Simulation summary

formula & space group & case & measured & theory & computed band gap [eV] \\
\hline
InGa2AlSb4 & Pmm2 & - & - & GGA-PBEsol & 0.15 \\
BaSrTi2O6 & #160 & - & Ba0.5Sr0.5TiO3 (alloy, Pm-3m): optical gap = 3.05 eV (film, spin-coated at 5500 rpm on Si, annealed at 850 C, Tauc plot from reflectance) & GGA-PBE & 2.33 \\
BaGeF6 & #166 & +2.4% isotropic strain within the (0001) plane & - & HSE & 7.88 \\
Ge3SiO8 & P2/m & +2% biaxial strain in the (100) plane, other dimensions held & - & HSE06@PBE & 3.62 \\